First-principles data

clean tungsten (110) surface, reaction Ru(EtCp)(dmpd) → C14H19Ru* + H* (by C-H scission; Ru(EtCp)(dmpd) = (2,4-dimethylpentadienyl)(ethylcyclopentadienyl)ruthenium), 1.13 nm² surface unit cell / RPBE//r²SCAN+rVV10 (remark: r2SCAN+rVV10 missed its lab check on barriers; from a constrained structure, not a true saddle) / transition-state energy (relative to the separated reactants) 0.87 eV
clean ruthenium (0001) surface, reaction Ru(acac)2(CO)2 → Ru(acac)2(CO)* + CO* (Ru(acac)2(CO)2 = bis(acetylacetonato)dicarbonylruthenium) at a full inhibitor layer of aniline (bound by aniline → C6H6N* + ½ H2; 1.9 per nm²), less one molecule per cell,, 1.57 nm² surface unit cell / optB88-vdW//r²SCAN+rVV10 (remark: not checked against measurements) / transition-state energy (relative to the separated reactants) -2.51 eV / activation barrier (from the adsorbed state) 0.11 eV / shift of the transition-state energy by the inhibitor (inhibited less uninhibited surface, each at its best site) 0.36 eV / reaction energy (from the separated reactants to the adsorbed products) -3.10 eV
amorphous SiO₂ with 4.1 OH per 100 Å² of surface, reaction [C5H9O2]* + MoO2Cl2 → Cl* + [C5H9O2]MoO2Cl at a full inhibitor layer of pivalic acid (bound by tBuCOOH + OH* → C5H9O2* + H2O; 2.8 per nm²), 1.45 nm² surface unit cell / optB88-vdW//r²SCAN+rVV10 (remark: not checked against measurements; one patch of a glass that a learned potential made; the slab has a lower form) / transition-state energy (relative to the separated reactants) 1.07 eV / activation barrier (from the adsorbed state) 1.80 eV / reaction energy (from the separated reactants to the separated products) 1.61 eV
amorphous Al₂O₃ with 7.2 OH per 100 Å² of surface, reaction WCl5 → WCl4* + Cl*, 1.11 nm² surface unit cell / rev-vdW-DF2//r²SCAN+rVV10 (remark: r2SCAN+rVV10 missed its lab check on barriers; a higher saddle may lie on the way; an unconfirmed saddle; one patch of a glass that a learned potential made; other bonds change too; the slab has a lower form) / transition-state energy (relative to the separated reactants) -1.46 eV